DFT results

compound; symmetry; case; functional; remark; result
Si (elemental silicon); -; arsenic–platinum complex (AsSi–PtSi), spin state with total moment 0 μB for defect charge +1 and 1 μB for defect charge 0; r²SCAN; such values missed their lab check; "relaxation energy in charge state +1, from the equilibrium geometry of charge state 0 0.10 eV; Huang–Rhys factor in charge state +1, starting from the geometry of charge state 0 5.2; accepting-mode phonon energy ħΩ for charge state +1, along the +1/0 configuration coordinate 20 meV; relaxation energy in charge state 0, from the equilibrium geometry of charge state +1 0.08 eV; Huang–Rhys factor in charge state 0, starting from the geometry of charge state +1 4.0; accepting-mode phonon energy ħΩ for charge state 0, along the +1/0 configuration coordinate 20 meV"
tetragonal rutile tin(IV) oxide; -; missing oxygen atom (VO), spin state with total moment 1 μB for defect charge +1 and 0 μB for defect charge 0; DD-r2SCAN; such values missed their lab check; "relaxation energy in charge state +1, from the equilibrium geometry of charge state 0 1.02 eV; Huang–Rhys factor in charge state +1, starting from the geometry of charge state 0 38; accepting-mode phonon energy ħΩ for charge state +1, along the +1/0 configuration coordinate 22 meV; relaxation energy in charge state 0, from the equilibrium geometry of charge state +1 0.78 eV; Huang–Rhys factor in charge state 0, starting from the geometry of charge state +1 26; accepting-mode phonon energy ħΩ for charge state 0, along the +1/0 configuration coordinate 22 meV"
alpha-quartz SiO2; P3221; P on Si's site next to interstitial H, net spin 0 μB at charge +2 and 1 μB at charge +1; r²SCAN; "a lower electronic state was found; it has rearranged away from the named sites; one charge is never the lowest (negative U); the pair isn't bound at some charges; such values missed their lab check"; relaxation energy in charge state +2, from the equilibrium geometry of charge state +1 4.13 eV
c-diindium trioxide; -; hydrogen–oxygen complex (H_i–O_i), M_tot = 1 μ_B at q = +2, M_tot = 0 μ_B at q = +1, metastable state at q = +1; HISS; "the pair isn't bound at some charges; such values missed their lab check"; "relaxation energy in charge state +2, from the equilibrium geometry of charge state +1 1.41 eV; Huang–Rhys factor in charge state +2, starting from the geometry of charge state +1 39; accepting-mode phonon energy ħΩ for charge state +2, along the +2/+1 configuration coordinate 33 meV; relaxation energy in charge state +1, from the equilibrium geometry of charge state +2 1.69 eV; Huang–Rhys factor in charge state +1, starting from the geometry of charge state +2 39; accepting-mode phonon energy ħΩ for charge state +1, along the +2/+1 configuration coordinate 41 meV"
GaAs (gallium monoarsenide); -; silicon–vacancy complex (SiAs–VGa), spin state with total moment 0 μB for defect charge -2 and 1 μB for defect charge -3; r²SCAN; "the pair isn't bound at some charges; such values missed their lab check"; "relaxation energy in charge state -2, from the equilibrium geometry of charge state -3 0.11 eV; Huang–Rhys factor in charge state -2, starting from the geometry of charge state -3 7.1; accepting-mode phonon energy ħΩ for charge state -2, along the -2/-3 configuration coordinate 15 meV; relaxation energy in charge state -3, from the equilibrium geometry of charge state -2 0.13 eV; Huang–Rhys factor in charge state -3, starting from the geometry of charge state -2 7.9; accepting-mode phonon energy ħΩ for charge state -3, along the -2/-3 configuration coordinate 15 meV"
AlN (aluminium nitride); -; oxygen substituting for nitrogen (ON), spin state with total moment 0 μB for defect charge +1 and 1 μB for defect charge 0; r²SCAN; "one charge is never the lowest (negative U); such values missed their lab check"; "relaxation energy in charge state +1, from the equilibrium geometry of charge state 0 1.59 eV; Huang–Rhys factor in charge state +1, starting from the geometry of charge state 0 27; accepting-mode phonon energy ħΩ for charge state +1, along the +1/0 configuration coordinate 55 meV; accepting-mode phonon energy ħΩ for charge state 0, along the +1/0 configuration coordinate 51 meV; luminescence band width at 0 K for capture of a hole by the defect with charge 0 0.76 eV"
diamond (carbon); -; silicon–hydrogen complex (Si_C–H_i), M_tot = 1 μ_B at q = 0, M_tot = 0 μ_B at q = -1, metastable state at q = 0; HSE; "the pair isn't bound at some charges; such values missed their lab check"; "relaxation energy in charge state 0, from the equilibrium geometry of charge state -1 0.39 eV; Huang–Rhys factor in charge state 0, starting from the geometry of charge state -1 4.9; accepting-mode phonon energy ħΩ for charge state 0, along the 0/-1 configuration coordinate 79 meV; relaxation energy in charge state -1, from the equilibrium geometry of charge state 0 0.38 eV; Huang–Rhys factor in charge state -1, starting from the geometry of charge state 0 4.3; accepting-mode phonon energy ħΩ for charge state -1, along the 0/-1 configuration coordinate 86 meV"
alpha-aluminum(III) oxide; No. 167; carbon–vacancy complex (CO–VO), M_tot = 1 μ_B at q = -1, M_tot = 0 μ_B at q = -2, metastable state at q = -1; r²SCAN; such values missed their lab check; "relaxation energy in charge state -1, from the equilibrium geometry of charge state -2 1.28 eV; Huang–Rhys factor in charge state -1, starting from the geometry of charge state -2 20; accepting-mode phonon energy ħΩ for charge state -1, along the -1/-2 configuration coordinate 54 meV; relaxation energy in charge state -2, from the equilibrium geometry of charge state -1 1.35 eV; Huang–Rhys factor in charge state -2, starting from the geometry of charge state -1 20; accepting-mode phonon energy ħΩ for charge state -2, along the -1/-2 configuration coordinate 58 meV"
4H-SiC; P63mc; Ge on Si's site next to Mg on Si's site, on the hexagonal site of Si and the quasi-cubic site of Si, net spin 2 μB at charge 0 and 1 μB at charge -1; r²SCAN; "the pair isn't bound at some charges; such values missed their lab check"; "relaxation energy in charge state 0, from the equilibrium geometry of charge state -1 0.19 eV; Huang–Rhys factor in charge state 0, starting from the geometry of charge state -1 2.5; accepting-mode phonon energy ħΩ for charge state 0, along the 0/-1 configuration coordinate 57 meV; relaxation energy in charge state -1, from the equilibrium geometry of charge state 0 0.21 eV; Huang–Rhys factor in charge state -1, starting from the geometry of charge state 0 2.6; accepting-mode phonon energy ħΩ for charge state -1, along the 0/-1 configuration coordinate 64 meV"
β-trisilicon tetranitride; -; carbon–germanium complex (CSi–GeSi), M_tot = 1 μ_B at q = +1, M_tot = 0 μ_B at q = 0, metastable state at q = 0; r²SCAN; "from an extrapolated curve; such values missed their lab check"; relaxation energy in charge state +1, from the equilibrium geometry of charge state 0 1.19 eV
monoclinic hafnium(IV) oxide; -; silicon–vacancy complex (SiHf–VO), O site type: 3 × Hf at mean 2.08 Å, spin polarization 0 μB at q = -2 and 1 μB at q = -3, metastable minimum used for q = -2; HISS; "it has rearranged away from the named sites; one charge is never the lowest (negative U); from an extrapolated curve; such values missed their lab check"; "relaxation energy in charge state -3, from the equilibrium geometry of charge state -2 1.71 eV; Huang–Rhys factor in charge state -3, starting from the geometry of charge state -2 46"
anatase titanium(IV) oxide; No. 141; manganese substituting for titanium (MnTi), spin state with total moment 3 μB for defect charge 0 and 4 μB for defect charge -1; r²SCAN; "from an extrapolated curve; such values missed their lab check"; "relaxation energy in charge state -1, from the equilibrium geometry of charge state 0 0.82 eV; Huang–Rhys factor in charge state -1, starting from the geometry of charge state 0 14"
β-gallium sesquioxide; -; rhenium substituting for gallium (ReGa), Ga site, CN = 6 (O), d_avg = 2.00 Å, M = 2 μB (q = +2), 3 μB (q = +1); HISS; such values missed their lab check; "relaxation energy in charge state +2, from the equilibrium geometry of charge state +1 1.07 eV; Huang–Rhys factor in charge state +2, starting from the geometry of charge state +1 20; accepting-mode phonon energy ħΩ for charge state +2, along the +2/+1 configuration coordinate 48 meV; relaxation energy in charge state +1, from the equilibrium geometry of charge state +2 1.11 eV; Huang–Rhys factor in charge state +1, starting from the geometry of charge state +2 21; accepting-mode phonon energy ħΩ for charge state +1, along the +2/+1 configuration coordinate 48 meV"
GaP (gallium monophosphide); -; niobium substituting for gallium (NbGa), spin state with total moment 2 μB for defect charge 0 and 1 μB for defect charge -1; r²SCAN; "the spin is unsure; such values missed their lab check"; "relaxation energy in charge state 0, from the equilibrium geometry of charge state -1 0.08 eV; Huang–Rhys factor in charge state 0, starting from the geometry of charge state -1 2.8; accepting-mode phonon energy ħΩ for charge state 0, along the 0/-1 configuration coordinate 23 meV; relaxation energy in charge state -1, from the equilibrium geometry of charge state 0 0.07 eV; Huang–Rhys factor in charge state -1, starting from the geometry of charge state 0 2.7; accepting-mode phonon energy ħΩ for charge state -1, along the 0/-1 configuration coordinate 22 meV"
HfZrO4 (hafnium zirconate); No. 7; antimony substituting for hafnium (SbHf), spin state with total moment 0 μB for defect charge +1 and 1 μB for defect charge 0; DD-r2SCAN; "one charge is never the lowest (negative U); such values missed their lab check"; "relaxation energy in charge state +1, from the equilibrium geometry of charge state 0 1.62 eV; Huang–Rhys factor in charge state +1, starting from the geometry of charge state 0 35; accepting-mode phonon energy ħΩ for charge state +1, along the +1/0 configuration coordinate 42 meV; relaxation energy in charge state 0, from the equilibrium geometry of charge state +1 1.63 eV; Huang–Rhys factor in charge state 0, starting from the geometry of charge state +1 41; accepting-mode phonon energy ħΩ for charge state 0, along the +1/0 configuration coordinate 36 meV"
GaN (gallium mononitride); -; fluorine–hydrogen complex (F_i–H_i), spin state with total moment 0 μB for defect charge +2 and 1 μB for defect charge +1; DD-r2SCAN; "the same atoms are lower as another defect; it has rearranged away from the named sites; from an extrapolated curve; such values missed their lab check"; "relaxation energy in charge state +2, from the equilibrium geometry of charge state +1 2.66 eV; relaxation energy in charge state +1, from the equilibrium geometry of charge state +2 4.39 eV"